Computed values

crystal & symmetry & case & theory & remark & result \\
\hline
orthorhombic EuRuIrGe₂ & F222 & - & r2SCAN & - & average DOS within approximately ±0.4 eV of the Fermi level 1.171 states/eV per atom; spin polarization ratio near the Fermi energy 67.67 %; maximum phonon frequency at Γ (simulation cell) 272.5 1/cm; maximum site-projected spin moment 6.782 μ_B \\
trigonal TaMo₃Se₇Te & P3m1 & at p = 3 GPa & rSCAN & - & average DOS within approximately ±0.4 eV of the Fermi level 0.216 states/eV per atom \\
tetragonal CoNb & P4/mmm & - & PBEsol & - & average DOS within approximately ±0.4 eV of the Fermi level 1.107 states/eV per atom; maximum phonon frequency at Γ (simulation cell) 278.7 1/cm \\
tetragonal Ta₂V₂Si₄Sb₃P & I4mm & - & LAK & - & average DOS within approximately ±0.4 eV of the Fermi level 0.236 states/eV per atom \\
monoclinic Ge₅C & P2₁ & uniaxial strain ε = +4.5% along [010] & WC & - & average DOS within approximately ±0.4 eV of the Fermi level 0.213 states/eV per atom \\
orthorhombic PtPdAgIn & Cmm2 & - & HSE06 & - & average DOS within approximately ±0.4 eV of the Fermi level 0.252 states/eV per atom \\
cubic Ag₈BC₃ & Pm-3m & - & mBEEF & - & average DOS within approximately ±0.4 eV of the Fermi level 0.484 states/eV per atom \\
tetragonal MoRh & P4/mmm & - & r2SCAN & - & average DOS within approximately ±0.4 eV of the Fermi level 0.590 states/eV per atom; maximum phonon frequency at Γ (simulation cell) 236.3 1/cm \\
orthorhombic Cd₂Gd₂NiPtGe₄ & C222 & - & HSE06 & - & average DOS within approximately ±0.4 eV of the Fermi level 0.207 states/eV per atom; spin polarization ratio near the Fermi energy -0.85 %; maximum site-projected spin moment 7.138 μ_B; mixing energy relative to CdGdPtGe₂ and CdGdNiGe₂ in the I-4m2 structure -4.605 meV/atom \\
orthorhombic WSO₂ & Cmmm & - & HSE12s+SOC & - & average DOS within approximately ±0.4 eV of the Fermi level 0.203 states/eV per atom \\
Ca4La2AlInO2 & I4/mmm & - & TM & - & average DOS within approximately ±0.4 eV of the Fermi level 0.321 states/eV per atom \\
Ba4MgZn3Al2 & Cm & - & HSE06 & - & average DOS within approximately ±0.4 eV of the Fermi level 0.571 states/eV per atom; maximum phonon frequency at Γ (simulation cell) 276.4 1/cm; mixing energy relative to Ba₂Zn₂Al and Ba₂Mg₂Al in the Immm structure 4.523 meV/atom \\
monoclinic V₂Pd₈NiRu & C2/m & uniaxial strain ε = +0.8% along [010] & PBEsol & - & average DOS within approximately ±0.4 eV of the Fermi level 1.083 states/eV per atom; strain energy per atom 0.574 meV/atom; longitudinal stress in uniaxial tension (+) or compression (−) 1.663 GPa \\
monoclinic Nb₆C₃N₂ & C2/m & - & AM05 & - & average DOS within approximately ±0.4 eV of the Fermi level 0.399 states/eV per atom \\
orthorhombic BaAuAgGe₂ & F222 & - & optPBE-vdW & - & average DOS within approximately ±0.4 eV of the Fermi level 0.405 states/eV per atom \\
IrPb & P63/mmc & - & HSE12s & - & average DOS within approximately ±0.4 eV of the Fermi level 0.348 states/eV per atom \\
orthorhombic Fe₃Ni₃Zn₂C₂ & Fmmm & - & r²SCAN+rVV10 & - & average DOS within approximately ±0.4 eV of the Fermi level 0.632 states/eV per atom; spin polarization ratio near the Fermi energy -25.49 %; maximum site-projected spin moment 2.404 μ_B; mixing energy relative to Fe₃ZnC and Ni₃ZnC in the Pm-3m structure -6.076 meV/atom \\
trigonal Mn₂AlPd₉ & P-3m1 & - & r2SCAN & - & average DOS within approximately ±0.4 eV of the Fermi level 0.733 states/eV per atom; spin polarization ratio near the Fermi energy -10.93 %; maximum phonon frequency at Γ (simulation cell) 234.6 1/cm; maximum site-projected spin moment 4.252 μ_B; mixing energy relative to MnPd₃ and AlPd₃ in the Pm-3m structure 0.982 meV/atom \\
monoclinic TiNbB₂ & Pm & - & optB86b-vdW & - & average DOS within approximately ±0.4 eV of the Fermi level 0.414 states/eV per atom \\
orthorhombic Mg₅ScPd₃Zn₃ & Imm2 & - & HSE06 & - & average DOS within approximately ±0.4 eV of the Fermi level 0.323 states/eV per atom \\
tetragonal CeY₃Ag₂ & P4/mmm & - & PBEsol & doubtful: the average over energy may be far from the value at the Fermi level itself, and can even change the other way & average DOS within approximately ±0.4 eV of the Fermi level 1.767 states/eV per atom \\
Zr3Ti2Ag & P4/mmm & - & HISS & - & average DOS within approximately ±0.4 eV of the Fermi level 0.766 states/eV per atom \\
hexagonal ScNi₆P₄ & P-6m2 & - & rVV10 & - & average DOS within approximately ±0.4 eV of the Fermi level 0.591 states/eV per atom \\
monoclinic TaSn₃S₅Te₂Se & Pm & - & HSE06 & - & average DOS within approximately ±0.4 eV of the Fermi level 0.137 states/eV per atom \\
trigonal V₆CN₅ & P-3m1 & - & r²SCAN+SOC & - & average DOS within approximately ±0.4 eV of the Fermi level 0.774 states/eV per atom \\
tetragonal YMn₂Al₂C & P4/mmm & - & MS-PBEl & - & average DOS within approximately ±0.4 eV of the Fermi level 0.398 states/eV per atom; spin polarization ratio near the Fermi energy -24.39 %; maximum site-projected spin moment 1.347 μ_B \\
rhombohedral Mg₂CoCu₃ & R-3m & - & PBEsol & - & average DOS within approximately ±0.4 eV of the Fermi level 0.871 states/eV per atom; G_VRH 51.66 GPa; VRH-averaged elastic modulus E 134.9 GPa; elastic stiffness c11 194.5 GPa; elastic stiffness c12 79.06 GPa; elastic stiffness c13 74.60 GPa \\
tetragonal NbWRu₆Si₄ & I4/mmm & uniaxial strain ε = -0.5% along [001] & r2SCAN & - & average DOS within approximately ±0.4 eV of the Fermi level 0.455 states/eV per atom; strain energy per atom 0.254 meV/atom; longitudinal stress in uniaxial tension (+) or compression (−) -1.582 GPa \\
monoclinic La₂Y₂PSbBi₂ & P2/m & - & WC & - & average DOS within approximately ±0.4 eV of the Fermi level 0.220 states/eV per atom \\
orthorhombic Ga₄NP₂As & Pmm2 & - & optB88-vdW & - & average DOS within approximately ±0.4 eV of the Fermi level 0.027 states/eV per atom \\
TaNbPt2Pd8 & C2/m & - & SG4 & - & average DOS within approximately ±0.4 eV of the Fermi level 0.663 states/eV per atom \\
monoclinic SrZn₂AlSi & C2 & - & HSE06 & - & average DOS within approximately ±0.4 eV of the Fermi level 0.192 states/eV per atom \\